Simulation summary

We ran r²SCAN+rVV10 on Co_6 on hydroxylated monoclinic HfO2(-111), terminal OH density 2.3 nm⁻², bridging OH density 2.3 nm⁻² (most stable configuration found, no reaction with the surface) (remark: this method missed its lab check; rests on an intact structure that is metastable against reacting with the surface; the reference is hcp Co, though this method puts fcc lower) and found that its E/atom above the bulk metal is 1.80 eV.